Simulation summary

Calculations on BiAlF6 [R-3] with r2SCAN+rVV10 yield a net moment of 0.0 μB/atom.
With r2SCAN, we obtain for ScRhGeH [P4/nmm] a net moment of 0.0 μB/atom.
With HSE06, we obtain for CPN3 [R-3c] a net moment of 0.0 μB/atom.
Calculations on HgTi2Si2N5 [R-3m] with r2SCAN+rVV10 yield a volume of 12 Å³/atom.
Calculations on KLiGeS2 [P2_1/m] with r2SCAN yield a density of 2.51 g/cm³ and a cohesive energy of 3.53 eV/atom.
With PET-OMAD, anharmonic (SCPH), at 300 K (on a structure that the potential relaxed and DFT didn't), we obtain for CsK2PO4 [I-42m] (temperature: 300) a volume at 300 K by SCPH in a learned potential of 18.94 Å³ per atom.
Calculations on WC-type RuB with r2SCAN yield a net moment of 0.0 μB/atom.
Calculations on LaHgI5 [Cm] with a calculation of effective masses (r2SCAN on HSE06+D3's structure, without spin-orbit coupling) yield a mean hole mass of 2.34 mₑ, a density-of-states mass of the electrons of 1.23 mₑ, an electron mass in the lightest direction of 0.45 mₑ, an electron mass in the heaviest direction of 20.31 mₑ, an electrons' distance to the next band at their edge of 0.41 eV and a density-of-states mass of the holes of 3.07 mₑ.
With r2SCAN, we obtain for KMgP [P4/nmm] a volume of 25 Å³/atom.
Calculations on K2Pb2O3 [I2_13] with r2SCAN yield a largest coupling of a longitudinal thickness vibration of 0.0 %, a largest longitudinal piezoelectric strain coefficient of 0.5 pC/N, a largest longitudinal piezoelectric stress coefficient of 0.02 C/m², a largest transverse coefficient e31,f of a clamped film of 0.02 C/m², a largest longitudinal piezoelectric voltage coefficient of 6.3 mV m/N and a largest harvesting figure e31,f²/ε of 0.0 GPa.
With r2SCAN, we obtain for MgCO3 [R32] an electronic permittivity of 2.63, a lowest optical vibration at Γ of 212 cm⁻¹, a highest vibration at Γ, with the longitudinal shift of 1597 cm⁻¹ and a mean frequency of the polar vibrations of 287 cm⁻¹.
With r2SCAN, we obtain for Cu2SeI [P-3m1] a net moment of 0.0 μB/atom.
Calculations on Cs2AuSb [Cmcm] with r2SCAN+rVV10 yield a volume of 41 Å³/atom.
Calculations on TlAuCl4 [C2/c] with HSE06 yield a computed least direct gap of 1.92 eV.
With rev-vdW-DF2, we obtain for IBr2Cl [P2_1/m] a net moment of 0.0 μB/atom.
Calculations on La4Pt2Au [Fdd2] with r2SCAN, harmonic yield a lowest optical phonon at Γ (negative if imaginary) by r2SCAN of 21 cm⁻¹, a highest phonon at Γ without the LO shift by r2SCAN of 129 cm⁻¹, a lowest phonon among the waves that double the cell (negative if imaginary) by r2SCAN of 11 cm⁻¹, a most imaginary phonon (negative, or 0 if there is none) by r2SCAN of 0 cm⁻¹, a top of the phonon spectrum by r2SCAN of 129 cm⁻¹ and a mean phonon frequency by r2SCAN of 74 cm⁻¹.